Compound	Space group	Case	Method	Remark	Highest zone-center phonon [cm-1]
TeOCl2	Pca21	-	HSE06+D3(BJ)	doubtful: it relaxed to a cell whose proportions differ from the given one's by over 8%; without LO-TO splitting	765
LaCoAl5	P4/mmm	-	DFT (r2SCAN)	without LO-TO splitting	390
Ba6Cu2AuBi3	Immm	-	DFT (r2SCAN)	without LO-TO splitting	98
ScZnGaIn	Pmmm	-	DFT (PBEsol)	without LO-TO splitting	246
BaPdAgGa	R3m	-	MACE-MPA-0 (machine-learned potential)	without LO-TO splitting	155
Ca2FeH6 (dicalcium iron hexahydride)	Fm-3m	-	DFT (PBEsol)	without LO-TO splitting	1735
ScSbTi4O11	Cm	-	DFT (PBEsol)	without LO-TO splitting	916
Sc2Te3 (scandium sesquitelluride)	Immm	-	PET-OMAD-S (machine-learned potential)	without LO-TO splitting	235
CdZn5S4Se2	P3m1	-	MACE-MPA-0+D3(BJ) (machine-learned potential)	without LO-TO splitting	327
Ba2AuP	R3m	-	MACE-MPA-0 (machine-learned potential)	without LO-TO splitting	181
HfGeO4 (hafnium germanate)	Cmmm	-	DFT (PBEsol)	without LO-TO splitting	800
SrSnO3	Imma	+0.75% shear strain between [010] and [100]	DFT (r2SCAN)	without LO-TO splitting	764
CuAg2C3N3S3	Cm	under biaxial strain of +2.4% in the (001) plane	DFT (r2SCAN)	without LO-TO splitting	2202
BaSnF6 (barium hexafluorostannate)	Fm-3m	under biaxial strain of -1.6% in the (001) plane	hybrid DFT (HSE06)	without LO-TO splitting	623
Au2Cu3	I4/mmm	pressurized to 12 GPa	DFT (PBEsol)	without LO-TO splitting	244
Cs2MgH4	I4/mmm	+1.6% uniaxial strain parallel to [100]	SevenNet-l3i5+D3(BJ) (machine-learned potential)	without LO-TO splitting	1038
CaTi2O5	C2	-	hybrid DFT (HSE06)	without LO-TO splitting	868
Fr2NaGaCl5F	I4mm	-	r²SCAN+D3(BJ)-ATM	without LO-TO splitting	455
Ta2Nb3C2N3	P-6m2	-	MACE-MPA-0 (machine-learned potential)	without LO-TO splitting	536
HfCuAg	I4mm	-	DFT (PBEsol)	without LO-TO splitting	180
V2Re	P-3m1	-	PET-MAD-S 1.6 (machine-learned potential)	without LO-TO splitting	249
TiNb2CN2	I4/mmm	-	DFT (PBEsol)	without LO-TO splitting	725
ZrAl3-type Pd3In	I4/mmm	under biaxial strain of -2% in the (100) plane	DFT (r2SCAN)	without LO-TO splitting	212
MoB	I41/amd	+1.6% biaxial strain in the (100) plane	DFT (r2SCAN)	without LO-TO splitting	680
Hf2In2N	R-3m	-	DFT (r2SCAN)	without LO-TO splitting	521
Mg6S2Te3Se	P1	-	DFT (PBEsol)	without LO-TO splitting	326
Ta3Mo5	Im-3m	-	DFT (LDA)	without LO-TO splitting	253
SrZrSe2	P63/mmc	-	SevenNet-l3i5 (machine-learned potential)	without LO-TO splitting	212
RaBaSe2	R-3m	-	hybrid DFT (HSE06)	without LO-TO splitting	134
SrLaO4	Cm	under biaxial strain of +2.25% in the (100) plane	HSEsol	without LO-TO splitting	1203
GeSiO4	Cmmm	pressurized to 4 GPa	DFT (r2SCAN)	without LO-TO splitting	924
CsSnTeS2	P1	-	DFT (r2SCAN)	without LO-TO splitting	449